{"compound": "(2×1)-reconstructed Si(100) carrying one Cl on every dimer atom", "system": "etch step (*Si)2(*SiCl)SiCl + H(g) → (*Si)(*SiCl)SiHCl + *Si• (H• breaking the Si-Si back bond), 1.18 nm² cell", "method": "r²SCAN+rVV10", "remark": "the saddle may be that of another motion", "silicon-hydrogen distance in the transition-state geometry, for the bond that forms [angstrom]": 3.75, "Si-Si distance at the transition state, a bond that the reaction breaks [angstrom]": 2.36, "ω_imag at the TS, lower bound on its absolute value [cm-1]": 86}